Simulation summary

interstitial Zn near the interface of amorphous Al2O3 on amorphous InGaZn4O7, 0.7 Å into the amorphous Al2O3 from interface 1, bonded to 4 O at charge +2 | TASK (remark: one site in one model; shallow levels aren't counted; includes a wider rearrangement of the stack) | stable charge across the gap of amorphous InGaZn4O7: 2 e